crystal	symmetry	method	lowest zone-centre optic mode frequency (negative when imaginary) [cm^-1]
orthorhombic MoTiN	Imma	MACE-MPA-0 (machine-learned potential)	120.2
CaFe2PAs	I4mm	PET-OMat-S (machine-learned potential)	173.0
tetragonal BiSrBa	I4/mmm	DFT (PBEsol)	-102.4
Na3Pb2	Cmmm	PET-MAD-S 1.6 (machine-learned potential)	22.71
monoclinic Ge2SeTe	Cm	DFT (PBEsol)	64.67
tetragonal AuCoMoTi	P4mm	SevenNet-l3i5 (machine-learned potential)	95.31
monoclinic InPt4Sb	C2/m	PET-OMAD-S (machine-learned potential)	40.90
tetragonal CuAg2Co	P4mm	EAM (force field)	90.84
orthorhombic Mo2GeSi3	Amm2	PET-MAD-S 1.6 (machine-learned potential)	184.7
monoclinic Cu3Ni2	C2/m	PET-OMat-S (machine-learned potential)	172.2
tetragonal WMoSi4	P4/nmm	PET-MAD-S 1.6 (machine-learned potential)	96.35
trigonal Ge3C	P3m1	DFT (PBEsol)	48.22